First-principles data

1. ring cleavage of cyclo[SiSiSi]* to give SiSiSi* on the (321) facet of Mo: optB88-vdW//rev-vdW-DF2 (remark: not checked against measurements; an adsorbate's atoms are at most weakly bonded to each other) reaction energy at infinite separation of the adsorbed species -1.44 eV
2. AlH(CH3)2Cl* → Al(CH3)2Cl* + H* on Al/Sc-terminated Al3Sc(111): rev-vdW-DF2 (remark: this method puts whole depositions too far uphill) reaction energy at infinite separation of the adsorbed species -0.24 eV